formula & space group & system & functional & remark & result \\
\hline
Li$_5$O$_{16}$Ti$_8$ & P1 & - & r²SCAN+rVV10 & - & net magnetization 0.00 Bohr magnetons per atom \\
Ti4O5 & I4/m & (130) surface & r²SCAN & - & E$_{vac}$ − E$_F$ 2.15 eV \\
Cu$_3$O$_{14}$V$_4$Zn & P1 & - & Boltzmann equation in r²SCAN+U & without scattering by spins & κ$_{lat}$ anisotropy ratio (max/min) at 300 K from BTE calculations using r2SCAN with a Hubbard U correction 1.90; lattice thermal conductivity along the least conductive direction at 300 K (BTE, r2SCAN+U) 0.94 W m-1 K-1; κ$_l$,avg at T = 300 K from r²SCAN+U 1.48 W m-1 K-1 \\
Ir$_3$Pa & Pm-3m & - & PET-MAD scaled to r²SCAN, in a cluster expansion on structures that the potential relaxed and DFT didn't & or higher & critical temperature for disordering from a machine-learned interatomic potential's cluster expansion, scaled to density functional theory 4000 K; complete disordering temperature (MLIP-based cluster expansion, scaled to DFT) 4000 K \\
Ga$_4$Mg$_2$O$_{18}$Si$_5$ & Cccm & - & r²SCAN & - & bulk elastic modulus 120 GPa \\
AlTe & P6$_3$/mmc & - & HSE06+D3 & - & net magnetization 0.00 Bohr magnetons per atom \\
Cu$_3$InTe$_4$ & P-4m2 & - & r²SCAN & - & ΔH$_f$ -0.19 eV atom⁻¹ \\
B$_2$CrO$_6$Sc & R-3 & - & r²SCAN+U & - & bulk elastic modulus 194 GPa \\